Ag2ClBr (space group R-3m, rhombohedral), biaxial ε∥ = -3%, (0001) plane / GFN1-xTB (tight binding) / energy relative to the unstrained cell: 2.820 meV/atom / mean in-plane stress, positive in tension: -0.614 GPa
Sc2BiSbSe4Te2, sheet, -1% biaxial strain in its plane / HSE06 hybrid DFT (remark: doubtful) / electron affinity: 2.98 eV